Q: What does r²SCAN give for the Σ9 (221)[1-10] symmetric tilt grain boundary in diamond-cubic C (remark: not checked against measurements)?
A: The work of separation to the crystal's plain, relaxed faces is 7.85 J/m² and the work of cleaving the perfect crystal on the boundary's planes is 9.15 J/m².

Task: estimate the r2SCAN+rVV10 result for one Ni atom on free-standing pristine monolayer h-BN, at 6% biaxial tension (remark: this method missed its lab check).
Answer: binding energy (at its deepest site, against the free atom, positive if bound) 1.13 eV, energy relative to the free atom (at the transition state for passing through) 0.79 eV, energy relative to bulk Ni (at its deepest site) 3.72 eV and energy relative to bulk Ni (at the transition state for passing through) 5.64 eV

Task: estimate the rev-vdW-DF2//r2SCAN+rVV10 result for the etch step (*O)2SiF2 + F(g) → (*O)SiF3 + *O• (F• breaking the Si-O back bond, from the Si side; once the site has reacted with 1 HF) on α-cristobalite SiO2(101) with an F coverage of 4.9 nm⁻² (cell area 1.63 nm²) (remark: not checked against measurements).
Answer: adsorption energy before reaction (negative if bound) -0.21 eV, reaction energy (from the separated reactants to the product) -0.99 eV and reaction energy (from the separated reactants to the product, at the best site found) -1.22 eV

Task: estimate the scalar-relativistic ωB97M-V result for the As–I pair (neutral atoms, isolated) (collision: head-on, energy: CM frame, electronic state: lowest found) (remark: not checked against measurements).
Answer: distance of closest approach (at 1 eV) 1.976 Å, distance of closest approach (at 3 eV) 1.886 Å, distance of closest approach (at 10 eV) 1.705 Å, distance of closest approach (at 30 eV) 1.472 Å, distance of closest approach (at 100 eV) 1.173 Å and distance of closest approach (at 300 eV) 0.915 Å

Task: estimate the rev-vdW-DF2 result for Ni(CO)4 adsorbed on Ni/Si-terminated NiSi(111) precovered with 2.6 Si per nm² (1.16 nm² cell).
Answer: net Bader charge on the adsorbate -0.06 e, work function change on adsorption -0.06 eV and highest harmonic wavenumber of the adsorbate 2097 cm-1

Q: What does r2SCAN + one-dimensional multiphonon theory with HSE06 coupling give for the Au interstitial in monoclinic HfO2 (spin magnetic moments of 1 and 0 μB in charge states 0 and -1, respectively) (remark: one charge is never the lowest (negative U); one vibration describes it poorly; the host also self-traps holes; other routes probably dominate; such values missed their lab check badly, and real capture can be far faster)?
A: The direct multiphonon capture cross-section at 300 K (hole capture at charge -1) is 5e-19 cm².

Q: What does B2GP-PLYP-D3(BJ)//ωB97X-D3(BJ) give for the gas-phase dissociative electron attachment e⁻ + CH3CF2CH3 → CH3CF2 + CH3⁻ (parent molecule: 2,2-difluoropropane) (remark: not checked against measurements)?
A: The thermochemical threshold energy at 0 K is 4.00 eV.

Q: What does B2GP-PLYP-D3(BJ)//ωB97X-D3(BJ) give for the gas-phase dissociative ionization e⁻ + InMe(AsH3) → In(AsH3) + CH3⁺ + 2 e⁻ (remark: not checked against measurements)?
A: The thermochemical threshold energy at 0 K is 12.01 eV.

Task: estimate the r2SCAN+rVV10 result for a free-standing (101) film of 8 cation layers cut from polar orthorhombic (Pca21) ZrO2 (polar axis c, with 1 × (O replaced by N on the positive face and O replaced by F on the negative face) per 37 Å² cell) (remark: not checked against measurements; the k-mesh can miss a band edge).
Answer: ionisation energy (polarization's positive face) 5.87 eV, ionisation energy (polarization's negative face) 6.80 eV, electron affinity (polarization's positive face) 2.33 eV, electron affinity (polarization's negative face) 3.25 eV and calculated band gap (counting any surface states) 3.54 eV

Q: What does LAK on r2SCAN geometries give for an O atom (bonded to 2 In and 1 Ga; 2.93 Å from the defect) at an O vacancy holding two H (charge 0; as two H on metals; the missing O was bonded to 1 In and 2 Ga; nearest metals Ga at 1.9 Å, Ga at 2.0 Å, In at 2.2 Å, In at 3.2 Å and Ga at 3.2 Å) in amorphous InGaO_x (In/Ga = 1/1) (remark: such values missed their lab check; a learned potential made the glass; the sign means little, as η is near 1)?
A: The quadrupole coupling C_Q of ¹⁷O is 5.44 MHz.

Q: What does r²SCAN give for heavily Sn-doped In2O3 (Ia-3) with 3.12% substitution on the In sublattice (9.5×10²⁰ cm⁻³) (periodic array of neutral dopants, site beside 6 O, at the undoped r2SCAN lattice, site symmetry -3) (remark: the same calculation in HSE06 missed its lab check; another form is close in energy, and other methods may prefer it)?
A: The change from spin-orbit coupling in the optical effective mass (undoped host with as many electrons in rigid bands) is 0.0 %.

Task: estimate the HSE result for antisite Zn on the Ga sublattice paired with antisite Zn on the Ga sublattice in GaInO4Zn (P2/m, No. 10) (cation-ordered structure, lowest-energy configuration for each charge state) (remark: the supercell may bias an open shell's anisotropy; not checked against measurements).
Answer: lowest principal value of the elastic dipole (positive if it expands the crystal) (charge +1, Fermi level at the valence band top) 9.6 eV, middle principal value of the elastic dipole (positive if it expands the crystal) (charge +1, Fermi level at the valence band top) 11.8 eV and highest principal value of the elastic dipole (positive if it expands the crystal) (charge +1, Fermi level at the valence band top) 12.7 eV

Q: What does RPBE//r2SCAN+rVV10 give for the etch step (*Ge)(*GeH)2GeH + HF(g) + NH3(g) → (*Ge)(*GeH)2GeF + H2(g) + NH3(g) (HF replacing H, with NH3 as the proton's relay) on (110)-oriented germanium in which every top surface atom carries one H atom (in-plane cell area of 1.36 nm²) (remark: r2SCAN+rVV10 missed its lab check on barriers)?
A: The activation barrier (from the adsorbed state) is 1.62 eV, the transition-state energy (relative to the separated reactants) is 1.13 eV and the reverse barrier (from the adsorbed products) is 1.45 eV.

Task: estimate the r2SCAN+rVV10 result for Sc- and V-codoped o-ZrO2 (Pca2₁), Sc at 9.38% and V at 9.38% of the cation sublattice (zero stress, one Zr26Sc3V3O64 special quasirandom structure (SQS)) (remark: not checked against measurements).
Answer: lattice constant a 5.290 Å, lattice constant b 5.023 Å and lattice constant c 5.069 Å

Q: What does rev-vdW-DF2//r2SCAN+rVV10 give for the reaction [C4H9O3P]H* + RuO4 → [C4H9O3P]ORuO2(OH)* at a full inhibitor layer of butylphosphonic acid (bound by BuPO3H2 → PC4H10O3* + ½ H2; 5.6 per nm²) on pristine (100) surface of TiN (supercell area of 1.78 nm²) (remark: not checked against measurements; an unconfirmed saddle; its electronic state is in doubt; the adsorbed precursor is ionized, so this holds only at about one per cell)?
A: The activation barrier (from the adsorbed state) is 1.41 eV.

Q: What does rev-vdW-DF2//r2SCAN+rVV10 give for hexafluorobutadiene adsorbed on Si(100)-(2×1), with one H on each dimer atom (molecular adsorbate, areal density 0.85 nm⁻²) (remark: not checked against measurements; at best metastable, as a reacted form is lower in r2SCAN+rVV10)?
A: The adsorption energy (negative if bound) is -0.27 eV.

Task: estimate the RPBE//r2SCAN+rVV10 result for an inhibitor layer of (dimethylamino)trimethylsilane (bound by SiMe3(NMe2) → SiC5H14N* + ½ H2) on clean Cu(111) (supercell area of 1.48 nm²) (remark: r2SCAN+rVV10 missed its lab check on layers' densities and losses; the full layer is unfavourable at 200 °C and 100 Pa; the full layer's count is a toss-up; this layer may not form).
Answer: saturation coverage (until sites run out or further molecules gain over 0.5 eV less than the first) 2.7 molecules per nm²

Q: What does ωB97M-V/C-PCM//B3LYP-D4 give for the Si–O bond-breaking reaction of the SiO2 model cluster Si(OH)3-OSiH3 with HF and HCl in water (3 more waters included explicitly, 1 mol dm⁻³ etchant with its components already associated, proceeds associatively) (remark: this method missed its lab check)?
A: The Gibbs energy barrier at 25 °C (largest rise from the reactants or any minimum reached first) is 63.8 kJ/mol and the log10 of the Eyring rate per bond in s⁻¹ (25 °C, 1 mol/L of preassociated etchant) is 1.6.

Q: What does B2GP-PLYP-D3(BJ)//ωB97X-D3(BJ) give for the gas-phase dissociative ionization e⁻ + Ru(dmbd)(CO) → Ru(dmbd)⁺ + CO + 2 e⁻ (dmbd: 2,3-dimethylbutadiene) (remark: not checked against measurements)?
A: The thermochemical threshold energy at 0 K is 8.60 eV.

Q: What does rev-vdW-DF2 give for the decomposition of surface-bound NH3 to surface-bound NH2 and H on Mo(110) with 5.3 coadsorbed Cl atoms per nm² (A = 1.12 nm²) (remark: not checked against measurements)?
A: The reaction energy (each species adsorbed separately) is -0.57 eV.

Task: estimate the HSE06 on r2SCAN geometries result for an In atom (bonded to 5 O at 2.03 to 2.30 Å) in a-InGaZnO (In:Ga:Zn = 1:1:2) (pristine structure from quench run 2) (remark: such values missed their lab check, which had only other elements; a learned potential made the glass).
Answer: quadrupole coupling C_Q of ¹¹⁵In -235 MHz

Q: What does r2SCAN+rVV10 give for the band of the in-plane vibration of H bonded to three Ru (the higher in wavenumber of 2 such; one mode per cell) at the reacting site before the step Me* + H* → CH4 (earlier: CH4 dissociates at a bond to H) on bare Ru(0001) (1.0 nm² cell) (remark: such values missed their lab check in r2SCAN+rVV10)?
A: The harmonic wavenumber is 902 cm-1 and the harmonic wavenumber with D in place of H is 638 cm-1.

Task: estimate the rev-vdW-DF2 on r2SCAN+rVV10 geometries result for one Pd atom on free-standing monolayer h-BN with an isolated B vacancy, rim-substituted by 3 O atoms (remark: the same calculation in r2SCAN+rVV10 missed its lab check).
Answer: binding energy (at its deepest site, against the free atom, positive if bound) 1.13 eV, energy relative to the free atom (at the transition state for passing through) 1.12 eV, energy relative to an adatom on the pristine sheet (at its deepest site) -0.02 eV and energy relative to an adatom on the pristine sheet (at the transition state for passing through) 2.23 eV

Task: estimate the HSE result for H_i near the Al2O3/4H-SiC(0001) interface (1.2 Å into the amorphous Al2O3 from interface 1, the Si face, (0001), of 4H-SiC against Al2O3, bonded to 1 O at charge +1, bonded to 2 Al at charge -1) (remark: one site in one model; its depth differs with its charge).
Answer: net spin moment (charge state -1) 0.00 μB, length of the H atom's shortest bond, to Al (charge state -1) 1.758 Å and intrinsic atomic orbital (IAO) charge of the H atom (charge state -1) -0.24 e